When BeInAlSiN4 (Pc, no. 7) is calculated with r2SCAN, the formation energy is -1.08 eV atom⁻¹.
When SnTe3 (P4/nmm, no. 129) is calculated with r2SCAN, the volume is 32.5 Å³ per atom.
We ran HSE06 on CsRbBa3RhTa3O13 (Cmcm, no. 63) and found that its computed E_g (direct) is 2.73 eV.
When Mn5Si (C2/m, no. 12) is calculated with r2SCAN, the volume is 13.7 Å³ per atom.
When the H interstitial in Ti6Al2O (Fm-3m, no. 225) is calculated with a hydrogen-like model (on r2SCAN's band mass) (remark: a hydrogen-like estimate), the donor energy level below the bottom of the conduction band is 0.00 eV and the deepest defect transition level, from the nearer of the VBM and CBM is 0.00 eV.
We ran r2SCAN on a BaPt4Cu(21-31) slab (P-6m2, no. 187) and found that its surface energy is 1.49 J m-2.
When Li7CuCo8C32O32 (R3m, no. 160) is calculated with r2SCAN, the formation energy is -0.81 eV atom⁻¹.
We ran r2SCAN+rVV10 on a BiAlTe2(10-14) slab (P-3m1, no. 164) (remark: perhaps lowered by a distortion) and found that its surface energy is 0.23 J m-2.
When Ag2BeSiO4 (Pc, no. 7) is calculated with r2SCAN, the volume is 11.2 Å³ per atom.
When MgZnGeSeBrCl3 (P3m1, no. 156) is calculated with r2SCAN, the ρ is 3.50 g/cc and the crystal binding energy relative to isolated atoms is 3.13 eV atom⁻¹.
When r-BN (R3m) is calculated with r2SCAN+D4, the net magnetization is 0.00 Bohr magnetons per atom.
We ran r2SCAN on Nd7CO10 (P-1) (remark: 4f moments left out) and found that its net magnetization is 0.00 Bohr magnetons per atom.